DFT results

RbK₂Ag₃P₂ (rubidium potassium silver phosphide) (R-3m)
functional: r²SCAN+rVV10 shifted to the HSE06 gap
refractive index at 589 nm (across c): 3.53
refractive index at 589 nm (along c): 2.97

Na2Ba6Si4O15 (P21/c)
functional: r²SCAN + SOC
r2SCAN gap with the coupling: 4.95 eV

Pd₅InSe (palladium indium selenide) (P4/mmm)
functional: r²SCAN
reflectance (450 nm): 56 %
reflectance (550 nm): 57 %
reflectance (633 nm): 63 %
reflectance (650 nm): 64 %

Ba₄PdTeI₂ (P2/m)
functional: HSE06
calculated band gap: 0.00 eV